DFT-r2SCAN predicts that Co3ScO6 (C2/m) has a shear modulus G of 105 GPa and a Young's modulus of 262 GPa. DFT-r2SCAN gives tetragonal Fe3Pd2 (I4/mmm, no. 139) a shear modulus G of 52 GPa and a Young's modulus of 143 GPa. DFT-r2SCAN predicts that tetragonal NaLaMn2As2O (P4/nmm, no. 129) has a shear modulus G of 36 GPa and a Young's modulus of 90 GPa. DFT-r2SCAN predicts that orthorhombic VMn3 (Immm, no. 71) has a shear modulus G of 46 GPa and a Young's modulus of 119 GPa. DFT-r2SCAN predicts that chalcopyrite InGaP2 has a shear modulus G of 44 GPa and a Young's modulus of 112 GPa. DFT-r2SCAN gives tetragonal Ta2B (I4/m, no. 87) a shear modulus G of 186 GPa and a Young's modulus of 450 GPa. DFT-r2SCAN gives cubic Fe2CoNi (Fm-3m, no. 225) a shear modulus G of 48 GPa and a Young's modulus of 132 GPa. DFT-r2SCAN gives Li2IrAs (F-43m) a shear modulus G of 33 GPa and a Young's modulus of 91 GPa. r²SCAN+rVV10 gives Cu6HfTaTe7I (R3m) a shear modulus G of 23 GPa and a Young's modulus of 56 GPa. DFT-r2SCAN gives Hf2ReB2 (P4/mbm) a shear modulus G of 181 GPa and a Young's modulus of 435 GPa. DFT-r2SCAN gives rhombohedral Ca2Al3Zr14N19 (R3m, no. 160) a shear modulus G of 156 GPa and a Young's modulus of 381 GPa. r²SCAN+rVV10 predicts that cubic NbNOF6 (I2_13, no. 199) has a shear modulus G of 12 GPa and a Young's modulus of 31 GPa. r²SCAN+rVV10 predicts that monoclinic Bi(PO3F)(IO3) (P2_1/c, no. 14) has a shear modulus G of 29 GPa and a Young's modulus of 69 GPa. r²SCAN+U gives orthorhombic MgMo2O5 (Cmcm, no. 63) a shear modulus G of 60 GPa and a Young's modulus of 160 GPa. DFT-r2SCAN predicts that ThZrNi2InBi (Fdd2) has a shear modulus G of 56 GPa and a Young's modulus of 142 GPa. DFT-r2SCAN predicts that monoclinic Mn3Al18C11 (P2/c, no. 13) has a shear modulus G of 95 GPa and a Young's modulus of 234 GPa. DFT-r2SCAN predicts that Ti3N5 (P4/mmm) has a shear modulus G of 102 GPa and a Young's modulus of 263 GPa. r²SCAN+rVV10 gives tetragonal Th4As5S3 (P4mm, no. 99) a shear modulus G of 57 GPa and a Young's modulus of 144 GPa. r²SCAN+rVV10 predicts that LiTmMgS3 (Imm2) has a shear modulus G of 48 GPa and a Young's modulus of 116 GPa. DFT-r2SCAN predicts that trigonal CdInGeAsSeCl2 (P-3m1, no. 164) has a shear modulus G of 11 GPa and a Young's modulus of 27 GPa. DFT-r2SCAN predicts that orthorhombic Sc2SiS (Cmcm, no. 63) has a shear modulus G of 71 GPa and a Young's modulus of 173 GPa. DFT-r2SCAN predicts that monoclinic La2RhIrO6 (C2/m, no. 12) has a shear modulus G of 77 GPa and a Young's modulus of 205 GPa. r²SCAN+U predicts that Li6Mg3CrSi2O12 (P1) has a shear modulus G of 47 GPa and a Young's modulus of 119 GPa. r²SCAN+rVV10 predicts that hexagonal V3WS6 (P6_322, no. 182) has a shear modulus G of 70 GPa and a Young's modulus of 166 GPa. r²SCAN+rVV10 predicts that Ti3Ru2OsP3 (Cm) has a shear modulus G of 111 GPa and a Young's modulus of 289 GPa. DFT-r2SCAN predicts that tetragonal Cr2O4F (P4/n, no. 85) has a shear modulus G of 61 GPa and a Young's modulus of 140 GPa. r²SCAN+U predicts that monoclinic MgNiP2O7 (C2, no. 5) has a shear modulus G of 68 GPa and a Young's modulus of 176 GPa. DFT-r2SCAN gives tetragonal ScTaCo2BiSb (I-4, no. 82) a shear modulus G of 79 GPa and a Young's modulus of 200 GPa. r²SCAN+rVV10 predicts that monoclinic Hg2PoTe (P2/m, no. 10) has a shear modulus G of 9 GPa and a Young's modulus of 25 GPa. DFT-r2SCAN predicts that orthorhombic ScMg3Pt4 (Pmma, no. 51) has a shear modulus G of 38 GPa and a Young's modulus of 104 GPa. DFT-PBEsol gives Y2RhAg (Fm-3m) a shear modulus G of 30 GPa and a Young's modulus of 83 GPa. DFT-r2SCAN gives cubic LiPdBe2 (Fm-3m, no. 225) a shear modulus G of 49 GPa and a Young's modulus of 129 GPa.